Calculated properties

## Sn$_2$Ta (0001) surface (space group P6$_2$22), film thickness 4.9 Å
r2SCAN results
WF: 4.18 eV

## CoCr$_2$C (100) surface (space group Pnma), film thickness 7.7 Å
PBEsol results
WF: 4.81 eV